Simulation summary

Calculations on RhH(CO)4/Rh(111) with detailed balance with unit sticking on optB88-vdW//rev-vdW-DF2 (remark: the same calculation in rev-vdW-DF2 missed its lab check on binding energies; a bond is so stretched that an adsorbate may be little more than its pieces; some starts fell apart, so it may be short-lived) yield a log10 of the desorption rate constant in s⁻¹ (200 °C) of -20.1, a log10 of the desorption rate constant in s⁻¹ (300 °C) of -13.4 and a log10 of the desorption rate constant in s⁻¹ (400 °C) of -8.7.